Ga₈Te₃Se₅ (space group P3m1, No. 156), +3% biaxial strain in the (0001) plane by r2SCAN+D3(BJ) → volume per atom 27.8 Å³ per atom
Ga₅CrY (space group P4/mmm, No. 123), spins ferromagnetic by DFT (PBEsol) → volume per atom 17.6 Å³ per atom
GaIn₃NAs₃ (space group R3m, No. 160), at 4 GPa by GFN1-xTB (tight binding) → volume per atom 22.3 Å³ per atom
Cu₅NiIr (space group Cm, No. 8) by PET-OMat-S (machine-learned potential) → volume per atom 12.1 Å³ per atom
MgPb₅Se₃Te₃ (space group P3m1, No. 156), -3% biaxial strain in the (11-20) plane by GFN1-xTB (tight binding) → volume per atom 26.3 Å³ per atom
Al₃Cu₃Ir (space group R3m, No. 160) by hybrid DFT (HSE06) → volume per atom 13.7 Å³ per atom
PbSnS2 (space group P4/mmm) by DFT (PBEsol) → volume per atom 24.7 Å³ per atom
HfClI₃ (space group P6₃mc, No. 186) by HSE06+D3 → volume per atom 49.3 Å³ per atom
Pt4Rh2NiAl7 (space group C2/m) by PET-OMat-S (machine-learned potential) → volume per atom 14.1 Å³ per atom
Pt₄IrCo (space group Cmmm, No. 65) by LAK (remark: doubtful) → volume per atom 15.3 Å³ per atom
Sc₂LuAl₃O₉ (space group P3m1, No. 156) by DFT (r2SCAN) → volume per atom 11.7 Å³ per atom
Ge₄Sn₄S₂Te₅Se (space group P2/m, No. 10), -1.5% biaxial strain in the (001) plane by DFT (PBEsol) → volume per atom 25.4 Å³ per atom
AuPtCa₂ (space group Amm2, No. 38), +1.2% uniaxial strain along [100] by r2SCAN+SOC → volume per atom 23.9 Å³ per atom
Sc2MnCuSi4 (space group Amm2), +1.2% biaxial strain in the (001) plane by DFT (PBEsol) → volume per atom 14.4 Å³ per atom
Ga₂NiMgCa (space group P4/mmm, No. 123), at 6 GPa by DFT-LDA → volume per atom 17.6 Å³ per atom
Y₂La₄Ge₃Se₃ (space group C2/m, No. 12) by DFT (PBEsol) → volume per atom 27.1 Å³ per atom
SnCoFeCuGe (space group Pmma, No. 51), spins parallel by DFT-LDA (remark: doubtful) → volume per atom 13.3 Å³ per atom
SnHf₂Se₆ (space group R3̄, No. 148) by rev-vdW-DF2 → volume per atom 25.6 Å³ per atom
PtCoFe₂La₂B₄ (space group C222, No. 21), +0.75% uniaxial strain along [001] by DFT (PBEsol) → volume per atom 13.7 Å³ per atom
NiPd₃Ti₂Ge₃ (space group Amm2, No. 38), -0.75% biaxial strain in the (001) plane by DFT (r2SCAN) → volume per atom 15.0 Å³ per atom
Ga₂CoIr₂FeHf₂ (space group P4̄m2, No. 115) by MACE-MPA-0 (machine-learned potential) → volume per atom 14.9 Å³ per atom
CdMg₂Te₃ (space group I4/mmm, No. 139) by hybrid DFT (HSE06) → volume per atom 26.8 Å³ per atom
CaRb₂Se₂O₈ (space group R3̄m, No. 166), -1.5% biaxial strain in the (0001) plane by DFT (PBEsol) → volume per atom 15.2 Å³ per atom
RbCs₃Se₂ (space group I4̄2d, No. 122) by hybrid DFT (HSE06) → volume per atom 48.7 Å³ per atom